crystal	symmetry	system	functional	result
CoAuNa2O4	Cm, monoclinic	(100) in-plane biaxial strain of -0.75%	HSE06	longest Na–neighbour distance in the first coordination sphere 2.606 angstrom; out-of-plane strain ε⊥ for the (100) orientation 0.113 %
NaK3Cs2H4F2	C2, monoclinic	(001) in-plane biaxial strain of +1%	r²SCAN	longest Na–neighbour distance in the first coordination sphere 2.475 angstrom; out-of-plane strain ε⊥ for the (001) orientation -0.956 %
BiYNa2Te4	P2/m, monoclinic	(100) in-plane biaxial strain of +2%	r²SCAN	longest Na–neighbour distance in the first coordination sphere 3.346 angstrom; out-of-plane strain ε⊥ for the (100) orientation -1.535 %
BaAuNaTeSe	P2, monoclinic	-0.8% axial strain in the [010] direction	r²SCAN	longest Na–neighbour distance in the first coordination sphere 3.346 angstrom; mean ε_trans 0.322 %
NaO2Cl	C2/c, monoclinic	-0.5% axial strain in the [001] direction	r²SCAN	longest Na–neighbour distance in the first coordination sphere 2.498 angstrom; mean ε_trans 0.137 %